Calculated properties

r2SCAN meta-GGA run on ZrTi2O6 [No. 8] finished: one-dimensional rms displacement of Zr atoms at 298 K = 0.078 Å, one-dimensional rms displacement of Ti atoms at 298 K = 0.065 Å, one-dimensional rms displacement of O atoms at 298 K = 0.086 Å
r2SCAN meta-GGA run on SrZr(PO4)2 [P-1] finished: one-dimensional rms displacement of Sr atoms at 298 K = 0.101 Å, one-dimensional rms displacement of Zr atoms at 298 K = 0.068 Å, one-dimensional rms displacement of P atoms at 298 K = 0.072 Å, one-dimensional rms displacement of O atoms at 298 K = 0.098 Å
r2SCAN+rVV10 run on PdF5 [No. 15] finished: one-dimensional rms displacement of Pd atoms at 298 K = 0.104 Å, one-dimensional rms displacement of F atoms at 298 K = 0.139 Å
r2SCAN meta-GGA run on Ba2ZnIrO6 [Fm-3m] finished: one-dimensional rms displacement of Ba atoms at 298 K = 0.075 Å, one-dimensional rms displacement of Zn atoms at 298 K = 0.079 Å, one-dimensional rms displacement of Ir atoms at 298 K = 0.054 Å, one-dimensional rms displacement of O atoms at 298 K = 0.088 Å
r2SCAN+rVV10 run on RbTbSe2 [No. 166] finished: one-dimensional rms displacement of Rb atoms at 298 K = 0.127 Å, one-dimensional rms displacement of Tb atoms at 298 K = 0.092 Å, one-dimensional rms displacement of Se atoms at 298 K = 0.096 Å
r2SCAN meta-GGA run on ScNbNi2Sn2 [R3m] finished: one-dimensional rms displacement of Sc atoms at 298 K = 0.071 Å, one-dimensional rms displacement of Nb atoms at 298 K = 0.062 Å, one-dimensional rms displacement of Ni atoms at 298 K = 0.067 Å, one-dimensional rms displacement of Sn atoms at 298 K = 0.066 Å
r2SCAN+U run on Sr2FeAsO6 [No. 225] finished: one-dimensional rms displacement of Sr atoms at 298 K = 0.073 Å, one-dimensional rms displacement of Fe atoms at 298 K = 0.060 Å, one-dimensional rms displacement of As atoms at 298 K = 0.049 Å, one-dimensional rms displacement of O atoms at 298 K = 0.085 Å
r2SCAN+U run on GeVO4 [I41md] finished: one-dimensional rms displacement of Ge atoms at 298 K = 0.053 Å, one-dimensional rms displacement of V atoms at 298 K = 0.057 Å, one-dimensional rms displacement of O atoms at 298 K = 0.064 Å
r2SCAN meta-GGA run on Y3SbO3 [No. 12] finished: one-dimensional rms displacement of Y atoms at 298 K = 0.077 Å, one-dimensional rms displacement of Sb atoms at 298 K = 0.083 Å, one-dimensional rms displacement of O atoms at 298 K = 0.088 Å
r2SCAN meta-GGA run on NaMgCl3 [R-3] finished: one-dimensional rms displacement of Na atoms at 298 K = 0.149 Å, one-dimensional rms displacement of Mg atoms at 298 K = 0.121 Å, one-dimensional rms displacement of Cl atoms at 298 K = 0.133 Å
r2SCAN meta-GGA run on CoGe [No. 62] finished: one-dimensional rms displacement of Co atoms at 298 K = 0.064 Å, one-dimensional rms displacement of Ge atoms at 298 K = 0.064 Å
r2SCAN meta-GGA run on ordered Hg0.5Cd0.5S2C2N2 [No. 82] finished: one-dimensional rms displacement of Hg atoms at 298 K = 0.198 Å, one-dimensional rms displacement of Cd atoms at 298 K = 0.206 Å, one-dimensional rms displacement of C atoms at 298 K = 0.196 Å, one-dimensional rms displacement of N atoms at 298 K = 0.237 Å, one-dimensional rms displacement of S atoms at 298 K = 0.204 Å
r2SCAN meta-GGA run on Sr2Pt(OH)8 [No. 14] finished: one-dimensional rms displacement of Sr atoms at 298 K = 0.094 Å, one-dimensional rms displacement of Pt atoms at 298 K = 0.074 Å, one-dimensional rms displacement of O atoms at 298 K = 0.106 Å, one-dimensional rms displacement of H atoms at 298 K = 0.164 Å
r2SCAN meta-GGA run on apatite Ca5(PO4)3F finished: one-dimensional rms displacement of Ca atoms at 298 K = 0.089 Å, one-dimensional rms displacement of P atoms at 298 K = 0.070 Å, one-dimensional rms displacement of O atoms at 298 K = 0.108 Å, one-dimensional rms displacement of F atoms at 298 K = 0.134 Å
r2SCAN meta-GGA run on ZnRhF6 [No. 163] finished: one-dimensional rms displacement of Zn atoms at 298 K = 0.103 Å, one-dimensional rms displacement of Rh atoms at 298 K = 0.085 Å, one-dimensional rms displacement of F atoms at 298 K = 0.118 Å
r2SCAN meta-GGA run on L12 TiPd3 finished: one-dimensional rms displacement of Ti atoms at 298 K = 0.077 Å, one-dimensional rms displacement of Pd atoms at 298 K = 0.069 Å
r2SCAN meta-GGA run on CuMg4O5 [C2/m] finished: one-dimensional rms displacement of Cu atoms at 298 K = 0.066 Å, one-dimensional rms displacement of Mg atoms at 298 K = 0.066 Å, one-dimensional rms displacement of O atoms at 298 K = 0.067 Å
r2SCAN+U run on Fe-langasite Sr3Fe3NbSi2O14 finished: one-dimensional rms displacement of Sr atoms at 298 K = 0.096 Å, one-dimensional rms displacement of Fe atoms at 298 K = 0.087 Å, one-dimensional rms displacement of Nb atoms at 298 K = 0.085 Å, one-dimensional rms displacement of Si atoms at 298 K = 0.083 Å, one-dimensional rms displacement of O atoms at 298 K = 0.113 Å
r2SCAN+U run on Sr4CrMoO8 [No. 12] finished: one-dimensional rms displacement of Sr atoms at 298 K = 0.078 Å, one-dimensional rms displacement of Cr atoms at 298 K = 0.056 Å, one-dimensional rms displacement of Mo atoms at 298 K = 0.054 Å, one-dimensional rms displacement of O atoms at 298 K = 0.086 Å
r2SCAN meta-GGA run on NbCoB2 [No. 62] finished: one-dimensional rms displacement of Nb atoms at 298 K = 0.050 Å, one-dimensional rms displacement of Co atoms at 298 K = 0.057 Å, one-dimensional rms displacement of B atoms at 298 K = 0.062 Å
r2SCAN meta-GGA run on Sr3P14 [No. 14] finished: one-dimensional rms displacement of Sr atoms at 298 K = 0.146 Å, one-dimensional rms displacement of P atoms at 298 K = 0.127 Å
r2SCAN meta-GGA run on VSe [No. 194] finished: one-dimensional rms displacement of V atoms at 298 K = 0.082 Å, one-dimensional rms displacement of Se atoms at 298 K = 0.076 Å
r2SCAN meta-GGA run on TiRhAs [No. 62] finished: one-dimensional rms displacement of Ti atoms at 298 K = 0.073 Å, one-dimensional rms displacement of Rh atoms at 298 K = 0.069 Å, one-dimensional rms displacement of As atoms at 298 K = 0.066 Å
r2SCAN+rVV10 run on Cs2PtO2 [No. 139] finished: one-dimensional rms displacement of Cs atoms at 298 K = 0.145 Å, one-dimensional rms displacement of Pt atoms at 298 K = 0.130 Å, one-dimensional rms displacement of O atoms at 298 K = 0.164 Å
r2SCAN meta-GGA run on BaLa2(Te3O8)(TeO3)2 [No. 15] finished: one-dimensional rms displacement of Ba atoms at 298 K = 0.118 Å, one-dimensional rms displacement of La atoms at 298 K = 0.085 Å, one-dimensional rms displacement of Te atoms at 298 K = 0.092 Å, one-dimensional rms displacement of O atoms at 298 K = 0.123 Å
r2SCAN meta-GGA run on SrRhTeO6 [P-31c] finished: one-dimensional rms displacement of Sr atoms at 298 K = 0.088 Å, one-dimensional rms displacement of Rh atoms at 298 K = 0.067 Å, one-dimensional rms displacement of Te atoms at 298 K = 0.067 Å, one-dimensional rms displacement of O atoms at 298 K = 0.091 Å
r2SCAN meta-GGA run on SrMg2(AsO4)2 [No. 2] finished: one-dimensional rms displacement of Sr atoms at 298 K = 0.092 Å, one-dimensional rms displacement of Mg atoms at 298 K = 0.086 Å, one-dimensional rms displacement of As atoms at 298 K = 0.072 Å, one-dimensional rms displacement of O atoms at 298 K = 0.095 Å
r2SCAN+U run on MgFeV(P2O7)2 [No. 1] finished: one-dimensional rms displacement of Mg atoms at 298 K = 0.091 Å, one-dimensional rms displacement of Fe atoms at 298 K = 0.076 Å, one-dimensional rms displacement of V atoms at 298 K = 0.071 Å, one-dimensional rms displacement of P atoms at 298 K = 0.074 Å, one-dimensional rms displacement of O atoms at 298 K = 0.098 Å
r2SCAN meta-GGA run on Hf2TiN [No. 71] finished: one-dimensional rms displacement of Hf atoms at 298 K = 0.063 Å, one-dimensional rms displacement of Ti atoms at 298 K = 0.069 Å, one-dimensional rms displacement of N atoms at 298 K = 0.066 Å
r2SCAN meta-GGA run on CuAu-ordered In0.5Ga0.5P [No. 115] finished: one-dimensional rms displacement of In atoms at 298 K = 0.093 Å, one-dimensional rms displacement of Ga atoms at 298 K = 0.090 Å, one-dimensional rms displacement of P atoms at 298 K = 0.086 Å
r2SCAN+rVV10 run on CsCdAuS2 [Cmme] finished: one-dimensional rms displacement of Cs atoms at 298 K = 0.169 Å, one-dimensional rms displacement of Cd atoms at 298 K = 0.152 Å, one-dimensional rms displacement of Au atoms at 298 K = 0.144 Å, one-dimensional rms displacement of S atoms at 298 K = 0.143 Å
r2SCAN+rVV10 run on orthorhombic SiS2 finished: one-dimensional rms displacement of Si atoms at 298 K = 0.148 Å, one-dimensional rms displacement of S atoms at 298 K = 0.166 Å